First-principles data

We ran r2SCAN+rVV10 on the reaction Mo(CO)6 → Mo(CO)5* + CO* at a full inhibitor layer of ethanol (bound by EtOH → C2H5O* + ½ H2; 6.7 per nm²) on clean TiN (100) facet (slab cell with a surface area of 1.78 nm²) (remark: not checked against measurements; from a constrained structure, not a true saddle) and found that its transition-state energy (relative to the separated reactants) is 1.51 eV and its shift of the transition-state energy by the inhibitor (inhibited less uninhibited surface, each at its best site) is 2.60 eV.
We ran optB88-vdW//r2SCAN+rVV10 on the reaction O-H* + Hf(NMe2)4 → O-Hf(NMe2)3* + HNMe2 (Hf(NMe2)4 = tetrakis(dimethylamido)hafnium) at a full inhibitor layer of butyltrihydroxysilane (bound by Si(nBu)(OH)3 + OH* → SiC4H11O3* + H2O; 4.2 per nm²), less one molecule per cell, on amorphous HfO2 with 6.7 OH/nm² (slab cell with a surface area of 1.19 nm²) (remark: not checked against measurements; one patch of a glass that a learned potential made; the inhibitors move aside, over an unknown barrier; the reference layer relaxed to a lower form) and found that its transition-state energy (relative to the separated reactants) is 1.84 eV, its activation barrier (from the adsorbed state) is 3.08 eV, its shift of the transition-state energy by the inhibitor (inhibited less uninhibited surface, each at its best site) is 3.86 eV, its reaction energy (from the separated reactants to the adsorbed products) is 1.06 eV and its reaction energy (from the separated reactants to the separated products) is 0.42 eV.
We ran rev-vdW-DF2//r2SCAN+rVV10 on the reaction RuO4 → RuO3* + O* on bare Ru(10-10) surface (slab cell with a surface area of 0.92 nm²) (remark: r2SCAN+rVV10 missed its lab check on barriers; a higher saddle may lie on the way; its electronic state is in doubt; other bonds change too; r2SCAN+rVV10's magnetism here may be an artefact) and found that its transition-state energy (relative to the separated reactants) is -6.59 eV.
We ran r2SCAN+rVV10 on the reaction Ru(dmpd)2 → C14H21Ru* + H* (by C-H scission; Ru(dmpd)2 = bis(2,4-dimethylpentadienyl)ruthenium) at a full inhibitor layer of aniline (bound by aniline → C6H6N* + ½ H2; 5.4 per nm²), less one molecule per cell, on bare Cu(111) (1.48 nm² cell) (remark: not checked against measurements) and found that its transition-state energy (relative to the separated reactants) is 2.80 eV, its activation barrier (from the adsorbed state) is 3.38 eV and its shift of the transition-state energy by the inhibitor (inhibited less uninhibited surface, each at its best site) is 2.79 eV.
We ran rev-vdW-DF2//r2SCAN+rVV10 on the reaction [C4H9S]* + HfI4 → I* + [C4H9S]HfI3 at a full inhibitor layer of butanethiol (bound by BuSH → C4H9S* + ½ H2; 6.1 per nm²), less one molecule per cell, on bare W(110) surface (slab cell with a surface area of 1.48 nm²) (remark: not checked against measurements; the reference layer relaxed to a lower form; the top may be a constrained point on the way into the layer) and found that its transition-state energy (relative to the separated reactants) is 2.04 eV.